Calculated properties

Pt(100)/1L WSe2
functional: r2SCAN+rVV10 with HSE06 band edges
remark: this method failed a lab check: a barrier's change between two contacts, against spectra
n-type barrier height: 1.07 eV
p-type barrier height: 0.679 eV

tetragonal YSi2(001) on a cubic CdS(110) substrate
functional: r2SCAN+rVV10 with HSE06 band edges
remark: this method failed a lab check: a barrier's change between two metals on one substrate
n-type barrier height: 0.12 eV
p-type barrier height: 1.99 eV

Ta5Si3 on ZnO(000-1)
functional: r2SCAN
energy per unit interface area: -0.62 J m-2

junction between AgTa0.25Nb0.75O3 and YScO3, pseudomorphic on SrTiO3(001)
functional: a dielectric-dependent hybrid + SOC
VBO (first layer − the second layer): 0.933 eV
computed energy gap of the first layer: 2.380 eV
computed energy gap of the second layer: 6.835 eV